First-principles data

Within PBE, a (11-20) slab of WC-type tungsten mononitride (10.0 Å film) is found to have a density of states within about 0.2 eV of the Fermi level of 0.465 states/eV per atom.

orthorhombic WGeSi in No. 63 was studied in PBE, where its density of states within about 0.2 eV of the Fermi level equals 0.169 states/eV per atom.

Within PBE, a (111) slab of face-centered cubic palladium (6.8 Å film) is found to have a density of states within about 0.2 eV of the Fermi level of 2.522 states/eV per atom.

A (110) slab of B2 PdIn (11.5 Å film) was studied in PBEsol, where its density of states within about 0.2 eV of the Fermi level equals 0.431 states/eV per atom.

A thin film exposing the (001) face of germanium dioxide (about 9 Å thick, with Se for the outermost O) was studied in optB88-vdW, where its density of states within about 0.2 eV of the Fermi level equals 0.361 states/eV per atom.

A two-dimensional crystal of monoclinic VHfS₄ in No. 10 (2 layers) was studied in LDA, where its density of states within about 0.2 eV of the Fermi level equals 0.591 states/eV per atom, its spin polarisation near the Fermi level equals 23.15 % and its largest spin moment on one atom equals 0.323 μB.

hexagonal SrAlGe in No. 187 was studied in r2SCAN+SOC, where its density of states within about 0.2 eV of the Fermi level equals 0.388 states/eV per atom and its mean Fermi velocity equals 6.175 10⁵ m/s.

Within PBE, a (010) slab of orthorhombic CoNi₂Al₂ in No. 44 (3.5 Å film) is found to have a density of states within about 0.2 eV of the Fermi level of 1.159 states/eV per atom.

Within r2SCAN, a (100) slab of epsilon-AuSn₂ (3.5 Å film) is found to have a density of states within about 0.2 eV of the Fermi level of 0.420 states/eV per atom.

Within WC, the (110) surface of B2 RuAl in Pm-3m (12.6 Å film) is found to have a density of states within about 0.2 eV of the Fermi level of 0.910 states/eV per atom.

Within PBE, a (100) slab of tetragonal TiIrO₄ in No. 119 (3.9 Å film) is found to have a density of states within about 0.2 eV of the Fermi level of 0.500 states/eV per atom.

A thin film exposing the (10-10) face of tantalum hemicarbide (about 8 Å thick) was studied in PBEsol, where its density of states within about 0.2 eV of the Fermi level equals 0.836 states/eV per atom.

Within PBE, a (010) slab of orthorhombic AuCuSn₂ in No. 44 (5.2 Å film) is found to have a density of states within about 0.2 eV of the Fermi level of 0.649 states/eV per atom.

A (11-20) slab of trigonal MnFeTe₂ in No. 164 (8.3 Å film) was studied in PBE, where its density of states within about 0.2 eV of the Fermi level equals 1.052 states/eV per atom, its spin polarisation near the Fermi level equals -32.24 % and its largest spin moment on one atom equals 3.797 μB.

A (001) slab of tetragonal MgCuAs in No. 129 (12.5 Å film) was studied in PBE, where its density of states within about 0.2 eV of the Fermi level equals 0.084 states/eV per atom.

Within PBEsol, a two-dimensional crystal of monoclinic NbWS₄ in No. 8 (2 layers) is found to have a density of states within about 0.2 eV of the Fermi level of 0.473 states/eV per atom.

hexagonal ScAu₃ in No. 194 was studied in LDA, where its density of states within about 0.2 eV of the Fermi level equals 0.524 states/eV per atom.

Within PBE, a (11-20) slab of rhombohedral NiPd in No. 166 (4.0 Å film) is found to have a density of states within about 0.2 eV of the Fermi level of 1.800 states/eV per atom, a spin polarisation near the Fermi level of -75.20 % and a largest spin moment on one atom of 0.906 μB.

Within r2SCAN, tetragonal ordered Ta₀.₅Nb₀.₅Ru in No. 123 is found to have a density of states within about 0.2 eV of the Fermi level of 0.795 states/eV per atom and a mean Fermi velocity of 4.242 10⁵ m/s.

Within PBE+rVV10L, diamond-cubic Ge in Fd-3m is found to have a density of states within about 0.2 eV of the Fermi level of 0.017 states/eV per atom.

hexagonal TiMoGe₂ in No. 187 was studied in PBE, where its density of states within about 0.2 eV of the Fermi level equals 0.588 states/eV per atom, its mean Fermi velocity equals 3.621 10⁵ m/s, its shear modulus (Hill average) equals 71.47 GPa, its Young's modulus (Hill average) equals 184.0 GPa, its elastic constant C11 equals 196.9 GPa and its elastic constant C12 equals 85.55 GPa.

Within LDA, a two-dimensional crystal of monoclinic ordered W₀.₅Mo₀.₅STe in No. 6 (2 layers) is found to have a density of states within about 0.2 eV of the Fermi level of 0.347 states/eV per atom.

Within PBEsol, a (10-10) slab of hexagonal silicon carbide in No. 194 (7.4 Å film) is found to have a density of states within about 0.2 eV of the Fermi level of 0.410 states/eV per atom.

Within PBE, the (001) surface of rock-salt HfN in Fm-3m (9.1 Å film) is found to have a density of states within about 0.2 eV of the Fermi level of 0.443 states/eV per atom.

A (100) slab of monoclinic WCrSi₄ in No. 12 (11.5 Å film) was studied in rev-vdW-DF2 (remark: doubtful), where its density of states within about 0.2 eV of the Fermi level equals 0.543 states/eV per atom.

Within r2SCAN, a (100) slab of orthorhombic PtPdGeSi in No. 31 (7.1 Å film) is found to have a density of states within about 0.2 eV of the Fermi level of 0.372 states/eV per atom.

Within revPBE+D3(BJ), a two-dimensional crystal of tetragonal copper(II) selenide in No. 129 (4 layers) is found to have a density of states within about 0.2 eV of the Fermi level of 0.678 states/eV per atom.

Within WC, a (11-20) slab of rhombohedral TiMoC₂ in No. 166 (6.1 Å film) is found to have a density of states within about 0.2 eV of the Fermi level of 0.523 states/eV per atom.

A two-dimensional crystal of monoclinic ordered Zr₀.₅Ti₀.₅Te₂ in No. 10 (1 layer) was studied in PBE+D3(BJ) (remark: doubtful: the k-mesh, or the interpolation on it, may be too coarse), where its density of states within about 0.2 eV of the Fermi level equals 0.339 states/eV per atom.

A (101) slab of tetragonal Ce₂BiO₂ in No. 139 (3.8 Å film) was studied in PBEsol (remark: doubtful), where its density of states within about 0.2 eV of the Fermi level equals 2.148 states/eV per atom.

Within PBE, orthorhombic BaAgO₂ in No. 63 is found to have a density of states within about 0.2 eV of the Fermi level of 0.168 states/eV per atom.

Within PBE, a (111) slab of cubic molybdenum in No. 229 (8.1 Å film) is found to have a density of states within about 0.2 eV of the Fermi level of 0.735 states/eV per atom.